* Ba5YTe6 [No. 12]: r2SCAN+rVV10 occupied Te 5p band centre relative to EF -3.41 eV
* La6Si2BiTe3 [No. 12]: r2SCAN+rVV10 occupied Bi 6s band centre relative to EF -10.61 eV, Bi 6p electron count per atom (filled states) 3.6, occupied Bi 6p band centre relative to EF -2.04 eV, Te 5s electron count per atom (filled states) 1.6, occupied Te 5s band centre relative to EF -11.68 eV, Te 5p electron count per atom (filled states) 4.5
* Ba3Y4Te8 [No. 12]: r2SCAN+rVV10 occupied Te 5p band centre relative to EF -3.48 eV
* AlSnSe2 [No. 140]: r2SCAN+rVV10 occupied Se 4p band centre relative to EF -4.80 eV
* La4BiSb2Se [No. 10]: r2SCAN+rVV10 occupied Se 4p band centre relative to EF -4.04 eV
* La4SnCBi [No. 63]: r2SCAN meta-GGA occupied Bi 6p band centre relative to EF -2.52 eV
* Y6Sb3PSe2 [No. 12]: r2SCAN+rVV10 occupied P 3p band centre relative to EF -3.32 eV, Se 4p electron count per atom (filled states) 4.7, occupied Se 4p band centre relative to EF -4.88 eV
* Tl2InPaTe4 [No. 10]: r2SCAN+rVV10 occupied Te 5p band centre relative to EF -2.69 eV